A freestanding sheet of Ge2PtS3Se3 (+2% in-plane biaxial strain) was studied in HSE06@PBE (remark: doubtful), where its EA equals 4.91 eV.